Simulation summary

We ran HSE06 on CsKSe (P42/mmc) and found that its lowest optical phonon at the zone centre (negative if imaginary) is 45.48 cm⁻¹.
When NaO4TaTl2 (Cm) is calculated with LDA, the hole mass (harmonic mean over directions) is 1.421 m_e.
When O8Zn2Zr3 (C2/m) is calculated with HSE06, the energy of formation is -2.8 eV per atom.
We ran HSE03 on AsBePSn (I212121) and found that its calculated band gap is 1.2 eV.